Simulation summary

PET-MAD-S 1.6 (machine-learned potential) predicts that HgNaP (space group No. 186) has a formation energy of -0.24 eV/atom.
DFT (PBEsol) gives Sn3SiO8 (space group C2/m) a volume of 11.0 Å³/atom.
r2SCAN meta-GGA predicts that SnSe (space group No. 194) has a density of states within about 0.2 eV of the Fermi level of 0.174 states/eV per atom and a mean Fermi velocity of 6.396 10⁵ m/s.
DFT (PBEsol) gives TiCuPSb (space group No. 156) (pressure: 2 GPa) a volume of 16.7 Å³/atom.
r2SCAN meta-GGA predicts that AlSc5N6 (space group No. 12) has a mean electron effective mass of 0.26 m_e.
DFT (PBE) gives La2FeNiGa4 (space group Amm2) (+1.2% biaxial strain in the (001) plane) a lattice constant a of 4.330 Å, a lattice constant b of 4.332 Å, a lattice constant c of 17.62 Å, a density of 6.746 g/cm³, a mean distance to the nearest neighbour of 2.665 Å and a shortest distance from Ga to its first shell of neighbours of 2.423 Å.
vdW-DF-C09 gives ordered Zr0.5Ti0.5O2 (space group No. 65) (+1% biaxial strain parallel to (001)) a hole mass (harmonic mean over directions) of 2.060 m_e.
DFT (PBEsol) predicts that VNb2Ta2N5 (space group No. 12) has a volume of 10.2 Å³/atom.